At the r2SCAN+rVV10 level, the P21/c monoclinic phase of HfO2 with Ti dopants occupying 6.25% of cation sites (zero external stress, random alloy modelled by one Hf30Ti2O64 SQS) shows a monoclinic angle of 99.3 degrees and a volume per cation site of 33.95 Å³.
At the r2SCAN ΔSCF on r2SCAN+rVV10 geometries level, a C atom (bonded to H and 2 C, and to 2 Ir of the surface) of intact adsorbed (1,3-cyclohexadiene)(methylcyclopentadienyl)iridium on clean Ir(111) surface (surface coverage 0.98 nm⁻²) (remark: its lab check passed, but had no case like this; partly dissociated, with a bond stretched by over 18%) shows a core-level C 1s binding energy (from the Fermi level, calibrated to one measured line) of 284.74 eV.
At the hybrid DFT (HSE06) level, P21/c ZrO2 with 9.38% of the cations replaced by Mg, charge-balanced by O vacancies at 4.69% site concentration (zero external stress, random alloy modelled by one Zr29Mg3O61 SQS) shows a mean static permittivity (at fixed strain) of 18.1, a lowest principal static permittivity (at fixed strain) of 16.1, a middle principal static permittivity (at fixed strain) of 18.4 and a highest principal static permittivity (at fixed strain) of 19.9.
At the rev-vdW-DF2 level, the reaction of adsorbed HI with adsorbed O to give adsorbed OH and adsorbed I on Ru(0001) pre-covered with 11.8 O atoms per nm² (1.02 nm² surface supercell) shows a I-H distance in the transition state (breaking bond) of 1.71 Å, a H-O distance in the transition state (forming bond) of 1.57 Å, a magnitude of the transition state's imaginary frequency (rigid slab) of 114 cm-1, a net Bader charge on the adsorbate in the transition state of -0.58 e and a zero-point correction to the forward barrier of -0.04 eV.